DFT results

r²SCAN on HSE06 geometries run on MgO (Fm-3m), N on O's site next to Ti on Mg's site, charge -1, spin 1, about C2 symmetry, nucleus: O with 5 Mg at 2.05 to 2.11 Å and 1 Ti at 2.20 Å, 2.2 Å from the atom with the most spin (remark: in a test radical the isotropic part was over 25% off the all-electron value) finished: isotropic part of the ¹⁷O hyperfine tensor = -1.78 MHz, anisotropic ¹⁷O hyperfine coupling constant b (A∥ = a + 2b) = -1.62 MHz
DFT (r2SCAN) run on H interstitial in amorphous In-Mg-O (In:Mg = 5:1), number of atoms: 145, sample index: 2, Fermi level: CBM, reference: ½H2 (remark: a learned potential made the glass; the activation energy is too high, to judge by measurements on In-Ga-Zn oxides) finished: combined formation (lowest) and long-range migration energy, E_f + Eb, in the +1 charge state = -0.13 eV
DD-r²SCAN run on α-Al2O3 (R-3c), Hf on Al's site next to Y on Al's site, in its lowest form at each charge (remark: the supercell may bias an open shell's anisotropy; not checked against measurements) finished: lowest principal value of the force dipole tensor at defect charge q = 0 (positive when it dilates the crystal) = 30.8 eV, middle principal value of the elastic dipole tensor Pij at q = 0 (positive = expands the crystal) = 50.2 eV, highest principal component of the elastic dipole tensor, P_max (charge state 0, positive for expansion of the host) = 50.2 eV
PBEsol ΔSCF on r²SCAN geometries run on 4H-SiC, complex of interstitial C and Ga incorporated on the Si sublattice (C_i–Ga_Si), 4H polytype, charge +1, on the Si site with 4 C at 1.89 to 1.90 Å and the C site with 4 Si at 1.89 Å, atom: Si with 4 C at 1.85 to 1.87 Å, 2.6 Å from the defect (remark: such values missed their lab check; the frozen core may make Si's shifts 10 to 20% too large) finished: Si 2p XPS chemical shift vs. the equivalent site in the defect-free crystal = 0.75 eV, Si 2p XPS chemical shift vs. the mean of all silicon sites in the defect-free crystal = 0.78 eV
hybrid DFT (HSE06) run on GaP, Ga-on-P antisite (Ga_P), μ_tot(q = +1) = 3 μB, μ_tot(q = 0) = 2 μB (remark: the spin is unsure) finished: generalised configuration coordinate offset ΔQ between the +1 and 0 charge states = 2.37 amu^½ Å, largest single-atom relaxation between charge states +1 and 0 = 0.10 Å
ωB97X-D3(BJ) run on an intermediate of the gas-phase ligand exchange TaHBr4 + BH3 → TaH2Br3 + BH2Br, singlet, with both the old and the new bonds finished: separation of the boron and bromine atoms between which the reaction forms a bond = 2.04 Å, Mayer bond index of the B-Br bond that the reaction creates = 0.90
ωB97M-V/SMD//B3LYP-D4 run on the aqueous cleavage of the Ga-O bond of GaCl2(H2O)-OGa(OH)2(H2O) (a cluster model of Ga2O3) by F⁻, 3 further explicit waters, etchant at 1 mol/L, a path on which the metal first binds the new group (remark: this method missed its lab check; includes the metal's uptake of water; the metal may hold too few waters; forms with a further bridge, which can be much lower, were left out) finished: relative electronic energy of the pre-reactive complex (separated reactants set to zero) = -87.7 kJ/mol, Eel(TS1, Ga-F formation) − Eel(separated reactants) = -71.4 kJ/mol, electronic energy of the pre-cleavage intermediate bearing a new non-water ligand on the metal, referenced to the free reactants = -103.2 kJ/mol, electronic energy of the second transition state (Ga–O bond breaking) with respect to the isolated reactants = -82.8 kJ/mol, E_elec(PC) rel. to isolated reactants = -95.9 kJ/mol
r²SCAN+rVV10//rev-vdW-DF2 run on Rh(hfac)(CO)2 adsorbed on Rh(211) precovered with 5.6 O per nm², 1.78 nm² cell, hfac: hexafluoroacetylacetonate (remark: the same calculation in rev-vdW-DF2 missed its lab check on clean surfaces; the slab's lower magnetic state isn't used; it binds differently on the clean surface) finished: weakening of adsorption relative to the clean surface (positive if weaker) = 1.92 eV
transition-state theory with Eckart tunneling on ωB97M-V//ωB97X-D3(BJ) run on gas-phase ligand exchange PtH(MeCp)(CH3)2 + BH3 → PtH2(MeCp)(CH3) + BH2CH3 (remark: not checked against measurements; a lower saddle may exist) finished: decadic logarithm of the reaction rate constant in cm³ per molecule per second at 100 °C in the high-pressure limit = -23.7, decadic logarithm of the reaction rate constant in cm³ per molecule per second at 200 °C in the high-pressure limit = -21.6, decadic logarithm of the reaction rate constant in cm³ per molecule per second at 300 °C in the high-pressure limit = -20.1, decadic logarithm of the reaction rate constant in cm³ per molecule per second at 400 °C in the high-pressure limit = -19.1
detailed balance with unit sticking on r²SCAN+rVV10//rev-vdW-DF2 run on ZrF3/ZrSi2(021) (c < a < b setting, Si-terminated) (remark: the same calculation in rev-vdW-DF2 missed its lab check on binding energies) finished: log₁₀ of the desorption rate coefficient in s⁻¹ at 200 °C = -16.0, log₁₀ of the desorption rate coefficient in s⁻¹ at 300 °C = -10.2, log₁₀ of the desorption rate coefficient in s⁻¹ at 400 °C = -6.1
LAK on r²SCAN geometries run on non-crystalline Ga-Zn oxide of metal composition Ga:Zn = 1:5, Zn atom (bonded to 4 O and 1 H; to 4 O without the defect; 1.95 Å from the defect) at an O vacancy with one H 2.6 Å away (charge -1; as H on metal; the missing O was bonded to 1 Ga and 2 Zn; the metals nearest to the vacant site are Zn at 1.4 Å, Zn at 1.5 Å, Zn at 1.8 Å, Ga at 2.5 Å and Zn at 2.9 Å) (remark: such values missed their lab check; a learned potential made the glass; it may ionize in a larger cell; metals trap two of the electrons, and in HSE06 such forms are almost never as stable as charge +1) finished: ⁶⁷Zn NQCC (C_Q) = 16.1 MHz
DFT (r2SCAN) run on Ce-doped Zn2SnO4 (P4122), 12.5% Ce_Zn, 3.1×10²¹ cm⁻³, neutral impurity under periodic boundary conditions, site surrounded by 4 O, cell held at the undoped r2SCAN lattice, without spin-orbit coupling (remark: the same calculation in HSE06 missed its lab check) finished: cc component of the optical mass tensor for undoped host bands rigidly filled to the same electron density = 0.580 m_0, optical effective mass normal to c of the undoped host at the same electron density in the rigid-band approximation = 0.596 m_0
r²SCAN+rVV10 on rev-vdW-DF2 geometries run on unmodified GaN (10-10) surface, ordered monolayer of the phosphonic acid C12H11O3P (R-PO(OH)2 → RPO3H* + H*, R = biphenyl-4-yl, H* on a surface anion), 2.43 molecules/nm², 2 per cell (remark: this kind of calculation missed its lab check; such changes were mostly too negative; protons moved, so the layer isn't quite the equation's product) finished: coating-induced vacuum level shift without band bending = 1.23 eV
rev-vdW-DF2 run on Rh(C2H4) on Al/Rh-terminated RhAl(110) with 5.9 preadsorbed AlCl per nm², 1.01 nm² surface supercell (remark: this method missed its lab check on clean surfaces; an adsorbed state may be short-lived) finished: formation energy w.r.t. Rh(s) + CH4(g) + H2(g) = 0.29 eV, weakening of adsorption relative to the clean surface (positive if weaker) = -1.71 eV
transition-state theory with Eckart tunneling on ωB97M-V//ωB97X-D3(BJ) run on gas-phase ligand-exchange reaction MoO(CH3)3Cl + Al(CH3)3 → MoO(CH3)4 + Al(CH3)2Cl (remark: not checked against measurements; a lower saddle may exist; overstated, as the saddle lies below the reactants) finished: decadic logarithm of the reaction rate constant in cm³ per molecule per second at 100 °C in the high-pressure limit = -12.8, decadic logarithm of the reaction rate constant in cm³ per molecule per second at 200 °C in the high-pressure limit = -13.3, decadic logarithm of the reaction rate constant in cm³ per molecule per second at 300 °C in the high-pressure limit = -13.7, decadic logarithm of the reaction rate constant in cm³ per molecule per second at 400 °C in the high-pressure limit = -13.9
HISS run on nitrogen vacancy near the interface of (1-100)-oriented GaN with Si3N4, a-Si3N4 side, 1.3 Å from interface 2, site with 3 Si nearest neighbors (remark: one site in one model; the defect moves or rebonds away from this site; not converged with the cell's size; the same calculation in HSE06 missed its lab check) finished: effective correlation energy U_eff at charge state +2 = -0.16 eV, effective correlation energy U_eff at charge state +1 = 2.48 eV
RPBE run on diamond-cubic Ge (Fd-3m), B on Ge's site next to N on Ge's site, at the measured lattice, charge 0, C3v symmetry, local vibrational mode: the highest of 3, 2-fold degenerate finished: harmonic vibrational frequency (64-site supercell, single k-point) = 640 cm⁻¹
DD-RSH-CAM run on alpha-Si3N4, O incorporated on the N sublattice (O_N), at the 6c position, 3 × Si at ⟨d⟩ = 1.73 Å (remark: this charge state isn't settled) finished: nearest-neighbour O–Si distance, charge state -4 = 1.79 Å, O displacement from the ideal lattice site, charge state -4 = 1.62 Å
r²SCAN+rVV10 run on perovskite SrZrO3 with 6 Hf for Zr in 8 formula units, one quasi-random cell, stress-free, space group P21/m (remark: not checked against measurements) finished: maximum O displacement from the ideal position = 0.45 Å
r²SCAN-D4//ωB97X-D3(BJ) run on gaseous Cu(nacnac)(SMe2), name: (dimethyl sulfide)(N,N'-dimethyl-2,4-pentanediiminato)copper (remark: not checked against measurements; the ion is at best metastable) finished: vertical electron detachment energy of the weakly bound anionic fragment complex = 0.59 eV
RPBE//rev-vdW-DF2 run on Ni(CO)4 adsorbed on Si-terminated NiSi2(111) precovered with 7.8 Cl per nm², 1.15 nm² surface supercell (remark: the same calculation in rev-vdW-DF2 missed its lab check on clean surfaces) finished: adsorption energy, with more negative values meaning stronger binding = 0.12 eV, weakening of adsorption relative to the clean surface (positive if weaker) = -0.08 eV
hybrid DFT (HSE06) run on an O vacancy near the interface of HfO2 on GaN(0001), 0.8 Å into the amorphous HfO2 from interface 1, the Ga face, (0001), of GaN against HfO2, at a site bonded to 1 Ga + 2 Hf (remark: one site in one model) finished: net spin moment of the cell at charge -1 = 1 μB, closest Ga···Hf approach across the vacancy at charge state -1 = 2.93 Å, largest atomic Hirshfeld spin population, on Hf, charge state -1 = 0.41 μB
r²SCAN+rVV10 run on Ni(111) surface with an adatom, added Ni atom (originally bonded to 3 Ni) carrying 2 Cl and 1 TMEDA (TMEDA = tetramethylethylenediamine), surface unit cell of 1.30 nm² (remark: a state may be metastable) finished: Bader atomic charge of Ni = 0.60 e, net Bader charge of all ligands = -1.08 e, outward shift of the Ni atom = 0.18 Å, shortest Ni–surface bond length = 2.34 Å, number of bonds anchoring the nickel atom to the surface that remain = 3
HSE06 on r²SCAN geometries run on amorphous oxide with a metal composition of In:Ga:Zn = 2:3:1, Zn atom (bonded to 4 O and 1 H; to 4 O without the defect; 2.03 Å from the defect) at an O vacancy holding one H (charge +1; as H on metal; the missing O was bonded to 2 Ga and 1 Zn; nearest metals Ga at 1.7 Å, Ga at 1.7 Å, Zn at 2.6 Å, Ga at 3.5 Å and Zn at 3.5 Å) (remark: such values missed their lab check; a learned potential made the glass; includes a lasting rearrangement of the glass) finished: ⁶⁷Zn NQCC (C_Q) = -17.6 MHz